Within HSE, CdHgZn8Se6Te4 (C2) is found to have an energy of mixing ΔE_mix (reference states: CdZn4Se3Te2 and HgZn4Se3Te2, both in space group Imm2) of -0.151 meV per atom.